Task: estimate the r2SCAN+SOC result for niobium replacing vanadium (site 2 of 2) in vanadium tungsten molybdenum silicide V₂WMoSi₈ (P2/m) (1 of 4 replaced).
Answer: mean density of states in a window of roughly ±0.4 eV centred on EF 0.296 states/eV per atom

Task: estimate the PBEsol result for bismuth replacing antimony in lanthanum cobalt antimonide La₃Co₃Sb (P6₃/m) (1 of 4 replaced).
Answer: mean density of states in a window of roughly ±0.4 eV centred on EF 1.190 states/eV per atom, spin polarisation near the Fermi level -40.44 %, net spin magnetisation per cell 8.237 μ_B and maximum atom-resolved spin moment 1.002 μ_B